AsTaO4 in Cm by DD-PBE0 => theoretical bandgap energy 4.30 eV